Q: What does r2SCAN+rVV10 give for a single H2 molecule on suspended graphene with one H-terminated nanopore (one six-atom ring missing, one H on each of 6 rim atoms) (permeation TS)?
A: The harmonic wavenumber ν̃ of the highest-frequency guest mode (rigid membrane) is 4467 cm⁻¹, the 2nd largest harmonic wavenumber from the guest-only partial Hessian (sheet frozen) is 720 cm⁻¹, the 3rd highest harmonic vibrational frequency of the guest (sheet fixed) is 672 cm⁻¹, the 4th highest harmonic vibrational frequency of the guest with the sheet fixed is 511 cm⁻¹, the 5th highest harmonic vibrational frequency of the guest with the sheet fixed is 448 cm⁻¹ and the wavenumber of the imaginary mode along the path with the sheet atoms held in place is 378 cm⁻¹.

Task: estimate the r2SCAN+rVV10 result for one NH3 molecule on free-standing monolayer h-BN with a triangular nine-atom hole (six B and three N) whose 9 rim atoms each carry one H (permeation TS) (remark: within the noise).
Answer: 11th highest harmonic vibrational frequency of the guest with the sheet fixed 95 cm⁻¹

Q: What does r2SCAN+rVV10 give for one He atom on free-standing graphene with a divacancy whose 4 rim atoms are replaced by O (permeation TS)?
A: The harmonic wavenumber ν̃ of the highest-frequency guest mode (rigid membrane) is 856 cm⁻¹, the 2nd largest harmonic wavenumber from the guest-only partial Hessian (sheet frozen) is 726 cm⁻¹ and the wavenumber of the imaginary mode along the path with the sheet atoms held in place is 432 cm⁻¹.